Computed values

Crystal & Space group & Case & Theory & Result \\
\hline
Fe4AlSi3 & R3 & (3-1-21) surface & r²SCAN & E$_{surf}$ 2.05 J/m^2 \\
Y$_{8}$Rh$_{3}$Pd$_{21}$ & P$\bar{6}$m2 & - & r²SCAN & B$_{0}$ 140 GPa \\
Ag2HgSiSeS3 & Cm & - & r²SCAN & atomic volume 23.1 A^3/atom \\
La2SiON2Cl2 & I-4 & - & r²SCAN & atomic volume 18.7 A^3/atom \\
Hg7SnP4Br6 & P213 & - & r²SCAN+rVV10 & ΔE$_{f}$ -0.42 eV/atom \\
AgAl$_{3}$As$_{2}$S$_{2}$ & P$\bar{4}$m2 & - & r²SCAN & ΔE$_{f}$ -0.73 eV/atom \\
WRu$_{2}$Os & Ama2 & - & r²SCAN & shear modulus 191 GPa; E 486 GPa \\
Ca$_{4}$IrIn & F$\bar{4}$3m & - & GGA-PBEsol & B$_{0}$ 38 GPa \\